* B2PSb [R3m, No. 160], ε_biax = +4.5% in the (0001) plane: DFT (PBEsol) cell volume per atom 15.8 A^3/atom
* HfNbTa2Ge2 [Cmcm], at 2.5 GPa: HSE06 hybrid DFT cell volume per atom 17.5 A^3/atom
* AgBr6Fr2Lu [Fm-3m, No. 225]: r2SCAN meta-GGA cell volume per atom 35.3 A^3/atom
* ZrAl3-type Pd3In [I4/mmm], -2% biaxial strain in the (100) plane: HSE06 hybrid DFT cell volume per atom 15.7 A^3/atom